Simulation summary

Within rev-vdW-DF2//r²SCAN+rVV10, the reaction Ru* + CO(g) → Ru(CO)(g) at the added Ru atom (originally bonded to 3 Ru) on Ru(0001) with an adatom (1.57 nm² cell) (remark: not checked against measurements; its electronic state is in doubt) is found to have an energy change of the overall reaction per etched atom of 2.65 eV.

the gas-phase reaction SiH3(NMe2) + HF → SiH3F + HNMe2 was studied in CCSD(T)//PBE0-D3(BJ) (remark: not checked against measurements), where its enthalpy change of the reaction at 298 K equals -76.6 kJ mol⁻¹.

Tetrakis(ethylmethylamido)hafnium adsorbed on a full inhibitor layer of trimethoxy(propyl)silane (bound by Si(nPr)(OMe)3 + H* → SiC5H13O2* + CH4O; 2.5 per nm²) on amorphous HfO2 with 6.7 OH per 100 Å² of surface (1.19 nm² cell) was studied in ωB97M-V//r²SCAN+rVV10 (remark: not checked against measurements; one patch of a glass that a learned potential made), where its molecular E_ads, negative for exothermic adsorption equals -0.85 eV.

Within transition-state theory on rev-vdW-DF2//r²SCAN+rVV10, H2O adsorbed on a full inhibitor layer of HCOOH (bound by HCOOH + OH* → CHO2* + H2O; 4.1 per nm²) on amorphous SiO2 with 4.1 OH per nm² (1.45 nm² cell) (remark: r2SCAN+rVV10 missed its lab check on layers' densities and losses; one patch of a glass that a learned potential made; the reference surface relaxed to a lower form; the slab has a lower form) is found to have an Arrhenius E_des for intact molecular desorption at 250 °C of 0.39 eV, a lg(k_des/s⁻¹), molecular desorption, T = 150 °C of 10.2, a lg(k_des/s⁻¹), molecular desorption, T = 250 °C of 11.2, a lg(k_des/s⁻¹), molecular desorption, T = 350 °C of 11.7 and a lg(k_des/s⁻¹), molecular desorption, T = 450 °C of 12.2.

the dissociation of SiIN(C(CH3)(NCH3))(CH3)* into SiN(C(CH3)(NCH3))(CH3)* and I* on Si-terminated IrSi(011) (b < a < c setting) was studied in harmonic transition-state theory on r²SCAN+rVV10//rev-vdW-DF2 (remark: the same calculation in rev-vdW-DF2 missed its lab check on barriers), where its 200 °C forward rate constant, log10(k/s⁻¹) equals 7.3, its 300 °C forward rate constant, log10(k/s⁻¹) equals 8.3, its 400 °C forward rate constant, log10(k/s⁻¹) equals 9.1 and its log10 k_b (s⁻¹ per site, unit coverages) at 300 °C equals 7.4.

SiF2 adsorbed on Si-terminated t-WSi2(112) was studied in r²SCAN+rVV10//rev-vdW-DF2 (remark: the same calculation in rev-vdW-DF2 missed its lab check), where its surface binding energy of the adsorbate, E_b (negative if bound) equals -2.33 eV and its energy of formation from HF(g), SiH4(g) and H2(g) equals -3.19 eV.

Within DFT (PBEsol), Cu4La5P4O4Cl2 (I4/mmm) (r2SCAN structure) is found to have a v_F (Fermi-surface average) of 4.59 ×10⁵ m/s.

The reaction [C2H3O2]* + Ru(tmm)(CO)3 → [C2H3O2]Ru(tmm)(CO)2* + CO (Ru(tmm)(CO)3 = tricarbonyl(trimethylenemethane)ruthenium) at a full inhibitor layer of acetic acid (bound by AcOH → C2H3O2* + ½ H2; 6.8 per nm²), less one molecule per cell, on bare Co(0001) surface (1.47 nm² cell) was studied in rev-vdW-DF2//r²SCAN+rVV10 (remark: not checked against measurements; from a constrained structure, not a true saddle; the true top may be higher), where its transition-state level, with the zero of energy at the separated reactants equals 1.38 eV and its E_a from the adsorbed state equals 1.98 eV.

Within r²SCAN+rVV10, a free-standing (001) film of 12 cation layers cut from polar orthorhombic (Pca21) ZrO2 (polar axis c, with 1 × (OH⁻ added on the positive face and H⁺ added on the negative face) per 27 Å² cell) (remark: not checked against measurements) is found to have an average metal–oxygen bond distance for O bonded to 2 cations at the positively poled surface of 2.00 Å, a ⟨q_Bader⟩ of O_2c at the positive polar surface of -1.29 e, an average metal–oxygen bond distance for O bonded to 4 cations at the positively poled surface of 2.22 Å, a ⟨q_Bader⟩ of O_4c at the positive polar surface of -1.37 e, an average M–(μ_2-OH) bond length at the P+ surface of 2.25 Å and a mean q_Bader of OH bound to 2 cations (P+ surface) of -0.71 e.

Within RPBE//PBE0-D3(BJ), the gas-phase reaction Mo(acac)3 → Mo(acac)2(CH3) + CH3C(O)CHCO (acac: acetylacetonate) (remark: the same calculation in ωB97M-V missed its lab check on main-group barriers; a bond opens before this saddle, over an unknown barrier) is found to have a single-step activation enthalpy at 298 K of 237.0 kJ mol⁻¹.

Within r²SCAN+rVV10 on r²SCAN geometries, cleavage fracture on a (111) plane decorated with W_Cu substitutional defects in Cu (Fm-3m) (4.52 W per nm² or 1 per 4 primitive cells of the plane, neutral cell, cut between atomic planes 2.06 Å apart) (remark: not checked against measurements) is found to have a relaxed W_sep (total for the two surfaces) of 3.99 J m⁻².

Within PBE0-D3(BJ)//ωB97X-D3(BJ), the gas-phase EI fragmentation pathway Pt(CO)2(OH2) + e⁻ → [Pt(CO)(OH2)]⁺ + CO + 2e⁻ (remark: not checked against measurements) is found to have a thermochemical onset at 0 K of 9.18 eV.

Within r2SCAN meta-GGA, an O atom (neighbours Zn at 1.96 Å (which has 4 O), Zn at 2.13 Å (4 O), In at 2.17 Å (5 O), In at 2.30 Å (4 O); 2.91 Å from the defect) at an O vacancy holding one H (charge 0; as H on metal; the missing O was bonded to 2 In and 2 Zn; nearest metals In at 1.8 Å, In at 2.0 Å, In at 2.5 Å, Zn at 2.5 Å and Zn at 2.8 Å) in amorphous oxide with a metal composition of In:Ga:Zn = 5:1:6 (remark: a learned potential made the glass; it may ionize in a larger cell; this form is never the stable one in HSE06) is found to have a local s spin magnetization inside the PAW sphere of 0.007 electrons and an α minus β p-electron population in the atom's PAW sphere of 0.049 electrons.

Within DFT (PBEsol), wurtzite-type Zn0.67Mg0.33O containing In at 8.33% of cation sites and charge-balancing cation vacancies at 4.17% of cation sites (stress-free, one quasi-random Zn26Mg16In4O48 cell) (remark: the same calculation in r2SCAN+rVV10 missed its lab check) is found to have an ion-clamped dielectric constant perpendicular to c of 4.15 and a high-frequency relative permittivity ε_∞ along c of 4.26.

Within r2SCAN meta-GGA, Pb3Ba5 (I4/mcm) (r2SCAN structure) (remark: the structure isn't fully relaxed; its Fermi surface is small, so slight doping could change this greatly) is found to have an areal ballistic conductance for transport normal to the (001) plane of 0.0262 ×10¹⁵ S/m², an areal ballistic conductance for transport normal to the (100) plane of 0.0506 ×10¹⁵ S/m², an areal ballistic conductance for transport normal to the (110) plane of 0.0524 ×10¹⁵ S/m², an areal ballistic conductance for transport normal to the (101) plane of 0.0485 ×10¹⁵ S/m² and an areal ballistic conductance for transport normal to the (111) plane of 0.0508 ×10¹⁵ S/m².

Interstitial O next to interstitial O in diamond cubic Si (Fd-3m) (charge 0, Cs symmetry, local vibrational mode: the highest of 4, an asymmetric Si-O-Si stretch) was studied in RPBE at r²SCAN's lattice, where its harmonic vibrational frequency (64-site supercell, single k-point) equals 987 cm^-1.

the first transition state in the aqueous cleavage of the Si-N bond of Si(NHSiH3)2(OH)-NHSiH3 (a cluster model of silicon nitride) by water (helped by NH4⁺) (3 further explicit waters, etchant at 1 mol/L, associative path; at this point: Si-O forms and H transfer) was studied in B3LYP-D4/C-PCM, where its Si–N distance to the leaving group equals 1.710 Å, its imaginary frequency (absolute value) equals 86 cm^-1, its forming Si–O bond distance equals 2.357 Å and its bond angle between the attacking and departing groups equals 86 degrees.

Substitutional iron (Fe_Mo) in Mo (Im-3m) was studied in PBEsol + defect scattering theory, where its specific residual resistivity (dilute limit) equals 2.87 μΩ cm per at.%.

F_Si in TiSi2(111) (C54 phase, Si termination, depth 0.6 Å) (axes a < b < c, F relaxes off the site) was studied in r²SCAN+rVV10 on rescaled rev-vdW-DF2 geometries (remark: the same calculation in rev-vdW-DF2 missed its lab check on pure metals; the clean surface is partly reconstructed), where its incorporation energy of F in place of Si (F supplied by gaseous HF minus ½ H2, displaced atom going to crystalline Si) equals -0.68 eV and its impurity segregation energy, E(this site) − E(same site type 4.4 Å deep) equals -2.52 eV.

Within RPBE//r²SCAN+rVV10, the etch step (*Cl)2(*N)GaCl → the surface without it + GaCl3(g) (GaCl3 leaving; once the site has reacted with 3 Cl2) on bare GaN(10-10) slab (0.99 nm² cell) (remark: not checked against measurements; it's only for a move to another site; the saddle may be that of another motion) is found to have a ΔE‡ of 0.61 eV, a reverse barrier from an intermediate of 1.65 eV and an overall reaction barrier, taken as the greatest climb from any state to a later one on the energy profile including desorption of 1.41 eV.

Within LAK ΔSCF on r²SCAN geometries, a random atom in amorphous In-Zn-O with In:Zn = 2:1 (defect-free) (remark: not checked against measurements; a learned potential made the glass) is found to have a ΔE_B(In 3d) relative to the In average in the defect-free film (mean of 4 sites) of -0.10 eV, an In 3d binding energy minus its mean over In atoms in the defect-free film, lowest of 4 sites of -0.26 eV, a maximum ΔE_B(In 3d) over 4 sites, referenced to the mean for In in the defect-free film of 0.04 eV, a 1σ spread of the In 3d core-level binding-energy shift over 4 sites of 0.13 eV, a ΔE_B(O 1s) relative to the O average in the defect-free film (mean of 16 sites) of 0.00 eV and an O 1s binding energy minus its mean over O atoms in the defect-free film, lowest of 16 sites of -0.53 eV.

zinc blende GaN with Gd on 41.7% of the cation sites (stress-free, one quasi-random Ga28Gd20N48 cell) was studied in r²SCAN+rVV10, where its mean q_B(Ga) equals 1.59 e, its mean q_B(Gd) equals 1.85 e and its mean q_B(N) equals -1.70 e.

Within r²SCAN on r²SCAN+rVV10 geometries, diamond(111), with one H on each top C atom is found to have an ε_∞,zz at the centre of a thin slab (z along the slab normal) of 6.3.

amorphous Mo80Al20 (melt-quenched) was studied in LDA on PBEsol geometries (remark: one sample is partly crystalline; not fully relaxed; a learned potential made the glass), where its N(E_F) equals 0.75 states/(eV atom).